Computed values

formula & space group & case & method & remark & result \\
\hline
Os2Al3-type Ru2Al3(110) under a thin melt-quenched Al2O3 layer & - & layer of 51 atoms per nm², mean of 2 samples, 155 Å² surface cell & r²SCAN & not checked against measurements; a learned potential made the layer & fraction of reflected electrons that keep their in-plane wavevector 0.43; fraction of electrons reflected into another band 0.49 \\
thermal ALD of CoSi on Co/Si-terminated CoSi(100) from Co(tmeda)Cl2, then SiH2Cl2 & - & doses: 10 Pa for 2 s then 100 Pa for 10 s, with 5 s purges, tmeda: tetramethylethylenediamine & a mean-field microkinetic model on RPBE//rev-vdW-DF2 (worse than guessing on published processes) & this model missed its lab check; growth from the precursor alone may be false; the precursor already loosens a ligand as it lands; the model has no sink for the precursor's carbon, so any that stays limits growth; some by-products' volatility is assumed; self-limited growth, off the film's composition; the amount may depend on the film's assumed reach & net Co growth per cycle (200 °C) 12 atoms/nm²; net Si growth per cycle (200 °C) 24 atoms/nm²; net Co growth per cycle (300 °C) 11 atoms/nm²; net Si growth per cycle (300 °C) 23 atoms/nm²; net Co growth per cycle (400 °C) 14 atoms/nm²; net Si growth per cycle (400 °C) 29 atoms/nm² \\
amorphous SiO$_2$ with 4.1 OH/nm² & - & reaction O-H* + Hf(OiPr)4 → O-Hf(OiPr)3* + iPrOH (Hf(OiPr)4 = tetraisopropoxohafnium) at a full inhibitor layer of acetic acid (bound by AcOH + OH* → C2H3O2* + H2O; 3.4 per nm²), less one molecule per cell,, 1.45 nm² cell, gas at 10 Pa & transition-state theory on rev-vdW-DF2//r²SCAN+rVV10 & not checked against measurements; one patch of a glass that a learned potential made; the separated products may be too high; the slab has a lower form; with estimated vibrations & Arrhenius activation energy of desorption of the gaseous product (250 °C) 0.70 eV; log10 of the rate constant of desorption of the gaseous product in s⁻¹ (250 °C) 10.8 \\
diamond cubic Si & Fd-3m & interstitial vanadium (V, which isn't a vacancy), charge +2, spin 3/2, about Td symmetry, nucleus: Si with 4 Si at 2.35 to 2.36 Å, 6.09 Å from the atom with the most spin, mean of 24 alike & HSE & the isotropic part lacks core polarization & isotropic ²⁹Si hyperfine coupling a -0.56 MHz; axial ²⁹Si hyperfine coupling b (A∥ = a + 2b) -0.12 MHz \\
hafnon (hafnium silicate) & - & silicon–oxygen divacancy, in its lowest form at each charge & r²SCAN & the supercell may bias an open shell's anisotropy; not checked against measurements & lowest principal value of the elastic dipole (positive if it expands the crystal) (charge -3, Fermi level at the valence band top) 9.2 eV; middle principal value of the elastic dipole (positive if it expands the crystal) (charge -3, Fermi level at the valence band top) 9.9 eV; highest principal value of the elastic dipole (positive if it expands the crystal) (charge -3, Fermi level at the valence band top) 18.6 eV \\
the reaction cyclo[CH(SiCl2)CHCHCHCH]* → (Cp)* + SiCl2* on Co/Si-terminated CoSi2(110) & - & - & RPBE//rev-vdW-DF2 & not checked against measurements & reaction energy (each species adsorbed separately) 0.20 eV \\
amorphous oxide with a metal composition of In:Ga:Zn = 10:1:1 & - & O atom (bonded to 3 In and 1 Zn; 3.69 Å from the defect) at interstitial H (charge +1; as a hydroxyl; nearest metals Zn at 2.2 Å, In at 2.6 Å, In at 2.7 Å, In at 2.8 Å and In at 2.9 Å) & r²SCAN & not checked against measurements; a learned potential made the glass; without the cell's charged background, about 0.2 eV higher per unit of positive charge; with the core hole its sign may differ & initial-state O 1s binding-energy shift (relative to its element's mean in the defect-free film) -0.14 eV; initial-state O 1s binding-energy shift (relative to the same atom without the defect) 0.11 eV \\
freestanding (001)-oriented monoclinic ZrO$_2$ (P21/c) thin film with a thickness of 6 cation layers & - & 1×2 cell, bare & HSE06 on r²SCAN+rVV10 geometries & not checked against measurements; the k-mesh can miss a band edge & electron affinity (from the bulk band edge, mean of both faces) 3.43 eV \\
a 4-atom Ir cluster on Cu(111) & - & unreacted with the surface & RPBE & the same calculation in r2SCAN+rVV10 missed its lab check; a larger cell may hold a lower, longer shape & energy of the heaped or upright form less the flat-lying form 1.42 eV \\
amorphous InGaZnO$_4$ with 6.9 OH groups/nm² & - & surface Zn atom (bonded to 3 O, and to Cl of the adsorbate; 0.6 Å below the adsorbate-free surface's top heavy atom) beside intact adsorbed ZnCl2, coverage 0.86 per nm² & r²SCAN ΔSCF on r²SCAN+rVV10 geometries & its lab check passed, but had no case like this; one small patch, and a learned potential made the glass; the surface is metastable, as it has a lower form; its calibration, in a metal, may not carry over; a bond of the surface opens & core-level Zn 2p3/2 binding energy (from the vacuum level of the adsorbate-free surface, calibrated to one measured line) 1026.53 eV \\
NiAl (nickel monoaluminide) & Pm$\bar{3}$m & Ta diffusing by the vacancy mechanism, on Al's site, paired with a vacancy of Al & optB86b-vdW on r²SCAN geometries & not checked against measurements; an upper bound; activation energies built on it missed their lab check & migration barrier (in all three dimensions) 1.99 eV; top of the highest hop in which the guest moves (above the lowest guest-vacancy pair) 1.99 eV \\
rutile tin dioxide & - & As substituting for Sn & HSE & this method missed its lab check & highest stable charge 1 e; lowest stable charge 0.00 e \\
the gas-phase reaction AlEt3(SMe2) → AlEt3 + Me2S & - & - & ωB97M(2)//PBE0-D3(BJ) & this method missed its lab check & bond dissociation enthalpy at 298 K 72.7 kJ/mol \\
SiO2 on Si(001) & - & mean line of the regular Si atoms inside the amorphous SiO2 in a stack & PBEsol ΔSCF on HSE06 geometries & one small model of the interface; the frozen core made Si's shifts 12% too large in test molecules; includes this model's interface dipole & core-level Si 2p binding-energy shift (relative to the mean line inside the Si) 3.82 eV \\
gas-phase dissociative ionization e⁻ + Se(OH)(OiPr) → Se(OH)⁺ + OiPr + 2 e⁻ & - & - & B2GP-PLYP-D3(BJ)//ωB97X-D3(BJ) & not checked against measurements & thermochemical threshold energy at 0 K 11.60 eV \\
gaseous RhOF2 & - & name: difluorooxorhodium & r²SCAN-D4//ωB97X-D3(BJ) & - & electronic energy of the quartet relative to the doublet 0.37 eV \\
gas-phase dissociative electron attachment e⁻ + GeMe2F2 → GeMeF2 + CH3⁻ & - & - & ωB97M-V//ωB97X-D3(BJ) & not checked against measurements & thermochemical threshold energy at 0 K 3.43 eV \\
gas-phase dissociative ionization e⁻ + Zr(vinyl)(OMe)3 → Zr(vinyl)(OMe)2⁺ + OCH3 + 2 e⁻ & - & - & ωB97M-V//ωB97X-D3(BJ) & not checked against measurements & thermochemical threshold energy at 0 K 10.62 eV \\
clean (0001) facet of Ru & - & reaction RuCpEt(CO)2 → C9H9O2Ru* + H* (by C-H scission; RuCpEt(CO)2 = dicarbonyl(cyclopentadienyl)(ethyl)ruthenium) at a full inhibitor layer of butanethiol (bound by BuSH → C4H9S* + ½ H2; 5.7 per nm²), less one molecule per cell,, 1.57 nm² cell & rev-vdW-DF2//r²SCAN+rVV10 & not checked against measurements & reaction energy (from the separated reactants to the adsorbed products) 0.42 eV \\
clean (110) facet of W & - & pentakis(dimethylamido)tantalum adsorbed on a full inhibitor layer of butanethiol (bound by BuSH → C4H9* + S* + ½ H2; 2.7 per nm²), 1.48 nm² cell & transition-state theory on rev-vdW-DF2//r²SCAN+rVV10 & not checked against measurements; with estimated vibrations & Arrhenius activation energy of molecular desorption (250 °C) 0.71 eV; log10 of the rate constant of molecular desorption in s⁻¹ (150 °C) 11.2; log10 of the rate constant of molecular desorption in s⁻¹ (250 °C) 12.8 \\
amorphous HfO$_2$ with 6.7 OH groups/nm² & - & C atom (bonded to 2 H, N and C) of intact adsorbed BuNH2, coverage 0.84 per nm² & PBEsol ΔSCF on r²SCAN+rVV10 geometries & not checked against measurements; one small patch, and a learned potential made the glass & core-level C 1s binding-energy shift (relative to C bonded to 2 H, N and C in gaseous BuNH2) -0.72 eV \\
amorphous In-Ga-Zn oxide (In:Ga:Zn = 1:2:1) & - & O atom (neighbours Ga at 1.81 Å (which has 3 O), In at 2.09 Å (6 O), In at 2.09 Å (5 O); 2.91 Å from the defect) at an O vacancy (charge +1; the missing O was bonded to 1 In, 1 Ga and 1 Zn; nearest metals Ga at 1.9 Å, In at 2.1 Å, Zn at 2.1 Å, Zn at 3.4 Å and Ga at 3.5 Å) & r²SCAN & a learned potential made the glass; this form is never the stable one in HSE06 & net s spin on the atom (in its PAW sphere) 0.003 electrons; net p spin on the atom (in its PAW sphere) 0.036 electrons \\
the gas-phase dissociative electron attachment e⁻ + BMeI2 → BI2⁻ + CH3 & - & - & ωB97M-V//ωB97X-D3(BJ) & not checked against measurements & thermochemical threshold energy at 0 K 2.52 eV \\
WSi$_2$ (tungsten disilicide) & I4/mmm & C11b structure, in tension along [100], other stresses relaxed & r²SCAN & not checked against measurements; approximate; only a few wavevectors were tested & true stress at the first instability (by a soft phonon) 38.3 GPa; engineering tensile strain at the first instability 13.5 % \\